First-principles data

- gaseous SnI, name: tin monoiodide: ωB97M-V without VV10//ωB97X-D3(BJ) μ 2.17 D
- substitutional La at the Al site in amorphous Al2O3 between two Mo(110) electrodes, in a-Al2O3, 8.5 Å from the outermost atomic plane of the electrode at interface 1, coordinated by 4 O, 8.9×10¹³ cm⁻²: LAK (remark: one site in one model; unstable Bader basins) number of electrons donated to the metal gate by the defect, Bader partitioning 0.23, Bader effective charge of the La atom (negative = electrons gained) 2.23 e
- amorphous InGaZnO4, Ga atom (bonded to 4 O; 3.72 Å from the defect) at an O vacancy (charge +2; the missing O was bonded to 1 Ga and 3 Zn; nearest metals Zn at 2.1 Å, Zn at 2.6 Å, Zn at 2.7 Å, Ga at 2.9 Å and In at 3.5 Å): r²SCAN (remark: not checked against measurements; a learned potential made the glass; without the cell's charged background, about 0.2 eV higher per unit of positive charge; with the core hole its sign may differ) initial-state Ga 1s core-level binding energy shift relative to the Ga average in the defect-free film 0.20 eV, initial-state ΔBE(Ga 1s) vs. the same atom without the defect 0.30 eV
- bare Si(100), with buckled dimers (p(2×2)), Hf atom (in Cl2Hf; bonded to 2 Cl, and to 3 Si of the surface) of reacted HfCl4 (split into Cl2Hf (on Si) and 2 × Cl (on Si)), coverage 0.85 per nm²: HSE06 ΔSCF on r2SCAN+rVV10 geometries (remark: not checked against measurements; other products may be lower; less sure, as electrons probably drifted into a level that the hole pulls down; less sure for a transition metal in a compound) Hf 4f7/2 BE shift from Hf with 4 bonded Cl neighbors in HfCl4 vapor -3.28 eV